Computed values

HSE06 run on diamond cubic Si in Fd-3m, N on Si's site next to interstitial O, charge 0, spin 1/2, about C1 symmetry, nucleus: Si with 4 Si at 2.35 to 2.36 Å, 3.72 Å from the atom with the most spin finished: net spin on the atom (in its Voronoi cell) = 0.035 electrons, net s spin on the atom (in its PAW sphere) = 0.004 electrons, net p spin on the atom (in its PAW sphere) = 0.011 electrons, net d spin on the atom (in its PAW sphere) = 0.002 electrons